DFT results

Formula, Symmetry, Theory, Result, expt.
Ta₁₁TcGe₂₄, C222, r2SCAN, theoretical density 11.11 g cm⁻³; signed distance to the hull of all other phases (positive above) 46 meV/atom; cohesion energy 5.37 eV/atom; total DOS at the Fermi energy 0.32 per eV per atom, -
N-Nb₂O₅, -, r2SCAN, theoretical density 4.46 g cm⁻³; signed distance to the hull of all other phases (positive above) -71 meV/atom; cohesion energy 6.73 eV/atom, "Nb2O5 (phase not stated): density = 4.47 g/cm³ (theoretical (fully dense)), cohesive energy = 6.85 eV per atom (atomization enthalpy at 298 K, from measured heats, thermochemical cycle)"
La2MgHfO6, P21/c, r2SCAN, theoretical density 7.28 g cm⁻³; signed distance to the hull of all other phases (positive above) -3 meV/atom; cohesion energy 6.93 eV/atom, -
Li₂Sn₄B₉N₉Se₈, P3m1, r2SCAN+rVV10, theoretical density 4.34 g cm⁻³; signed distance to the hull of all other phases (positive above) 55 meV/atom; cohesion energy 5.36 eV/atom; total DOS at the Fermi energy 0.21 per eV per atom, -
NdInO₃, Pnma, HSE06, theoretical density 7.49 g cm⁻³; signed distance to the hull of all other phases (positive above) 18 meV/atom, -
K₂Hf₄Sb₄ON, P4/mmm, r2SCAN, theoretical density 7.04 g cm⁻³; signed distance to the hull of all other phases (positive above) 34 meV/atom; cohesion energy 4.94 eV/atom; total DOS at the Fermi energy 0.24 per eV per atom, -
Sc₂HfC₂Bi₂, R3̄m, r2SCAN+rVV10, theoretical density 8.59 g cm⁻³; signed distance to the hull of all other phases (positive above) 74 meV/atom; cohesion energy 5.83 eV/atom; total DOS at the Fermi energy 0.22 per eV per atom, -
YPt₇Si₆, R3̄m, r2SCAN, theoretical density 10.88 g cm⁻³; cohesion energy 5.85 eV/atom; total DOS at the Fermi energy 0.286 per eV per atom, -
FeRhPt4, P2/m, r2SCAN, theoretical density 17.67 g cm⁻³; signed distance to the hull of all other phases (positive above) 49 meV/atom; cohesion energy 5.64 eV/atom; total DOS at the Fermi energy 0.79 per eV per atom, -
Sc2Ta4Al7, R-3m, r2SCAN, theoretical density 7.52 g cm⁻³; signed distance to the hull of all other phases (positive above) 1 meV/atom; cohesion energy 5.42 eV/atom; total DOS at the Fermi energy 0.34 per eV per atom, -
Cs₂Sc₄S₅, P3̄m1, r2SCAN+rVV10, theoretical density 3.78 g cm⁻³; signed distance to the hull of all other phases (positive above) 81 meV/atom; cohesion energy 4.92 eV/atom; total DOS at the Fermi energy 0.44 per eV per atom, -
WN2, P-6m2, r2SCAN, theoretical density 12.32 g cm⁻³; signed distance to the hull of all other phases (positive above) 108 meV/atom; cohesion energy 6.21 eV/atom, WN2 (hexagonal): density = 7.7 g/cm³
A15 V₃Ge, Pm3̄n, r2SCAN, theoretical density 7.05 g cm⁻³; signed distance to the hull of all other phases (positive above) -71 meV/atom; cohesion energy 4.86 eV/atom; total DOS at the Fermi energy 1.31 per eV per atom, -
Cs₁₆Li₁₆Co₇O₂₉(BO₃), P1, r2SCAN+U, theoretical density 4.41 g cm⁻³, -
K₂BaO₂, R3̄m, r2SCAN+D4, theoretical density 3.54 g cm⁻³; signed distance to the hull of all other phases (positive above) 69 meV/atom, -
KAgSe, P6₃/mmc, r2SCAN+rVV10, theoretical density 4.73 g cm⁻³; signed distance to the hull of all other phases (positive above) -20 meV/atom; cohesion energy 3.07 eV/atom, "KAgSe (PbFCl type, P4/nmm): density = 4.84 g/cm³ (X-ray density, X-ray diffraction)"